Computed values

cleavage of CH2CH* into CH2* and CH* on δ-Ni2Si(100) terminated by Ni (axis convention b < a < c)
functional: optB88-vdW//rev-vdW-DF2
remark: the same calculation in rev-vdW-DF2 missed its lab check
transition-state energy relative to the adsorbed reactant: 1.39 eV

step with initial state cyclo[C(C(CH)(CH2))CCHC(CH3)CHCH]* and final state cyclo[C(C(CH)(CH2))CCHC(CH2)CHCH]* + H* on Ru (10-15)
functional: r2SCAN+rVV10//rev-vdW-DF2
remark: the same calculation in rev-vdW-DF2 missed its lab check
transition-state energy relative to the adsorbed reactant: 0.59 eV

reaction CH2OH(a) → CHOH(a) + H(a) on Al-terminated γ-TiAl(110)
functional: optB88-vdW//rev-vdW-DF2
remark: the same calculation in rev-vdW-DF2 missed its lab check
transition-state energy relative to the adsorbed reactant: 0.97 eV

CH3N_ads → CH2N_ads + H_ads on aluminum-terminated Al3Ti(110)
functional: optB88-vdW//rev-vdW-DF2
remark: the same calculation in rev-vdW-DF2 missed its lab check
transition-state energy relative to the adsorbed reactant: 1.13 eV